Formula  Symmetry  Method  Mean density of states in a window of roughly ±0.2 eV centred on E_F [states/eV per atom]  Mean magnitude of the group velocity on the Fermi surface [10⁵ m/s]
trigonal RuRh2  #164  optB86b-vdW  1.102  5.346